Computed values

Formula; Symmetry; System; Method; Remark; Result
monoclinic K2TeBr3Cl3; Cm; -; r²SCAN+rVV10; -; calculated VBM–CBM gap 2.45 eV
CdZnHg2STe3; Amm2; -; vdW-DF2; -; volume per atom 35.3 Å3/atom
Mg2PbHgTe4; P3m1; -; SevenNet-0+D3(BJ) (machine-learned potential); -; enthalpy of formation -0.48 eV per atom
monoclinic HfTiSe2Te2; Pm; -; r²SCAN+rVV10; -; DOS within ~0.2 eV of EF 0.280 states/eV per atom
monoclinic Mn2HfGeN4; Cm; -; AM05; not the ground state; magnetization M 1.25 μB/atom
tetragonal NaBaAgSnS4; I-4; at a pressure of 3 GPa; DD-PBE0+SOC; -; calculated VBM–CBM gap 2.54 eV
HfThF8; I-4m2; -; DFT-r2SCAN; without LO-TO splitting; highest phonon wavenumber at q = 0 (without LO–TO splitting) 566 cm-1
monoclinic Ga2BNP2; Cm; -; DFT-r2SCAN; -; conduction-band effective mass 0.34 mₑ
monoclinic Sc3AsS2; C2/m; -; DFT-PBEsol; -; calculated VBM–CBM gap 0.00 eV
cubic Nb-Ir-Al compound NbIr2Al; Fm-3m; -; DFT-PBEsol; -; volume per atom 15.0 Å3/atom
rhombohedral HgHfCl6 (mercury hafnium chloride); R-3; +4.5% uniaxial deformation along [0001]; DFT-PBEsol; -; "lowest Γ-point phonon frequency excluding acoustic modes (imaginary reported as negative) 44.21 cm-1; average high-frequency dielectric constant 4.616; orientationally averaged refractive index in the long-wavelength limit 2.148; signed birefringence (nε − nω) 0.105"
monoclinic VPtGe (vanadium platinum germanide); P21/m; -; rMS-RPBEl; -; calculated VBM–CBM gap 0.00 eV
orthorhombic V-Ni compound VNi2; Cmcm; -; r²SCAN+rVV10; -; calculated VBM–CBM gap 0.00 eV
rhombohedral Mo-Ni compound MoNi4; R-3m; -; AM05; -; magnetization M 0.33 μB/atom
cubic ordered Ti0.5Hf0.5Cr2; F-43m; -; DFT (LDA); -; enthalpy of formation -0.11 eV per atom
GeSi6C; R3m; at 15 GPa; MS1; -; volume per atom 16.2 Å3/atom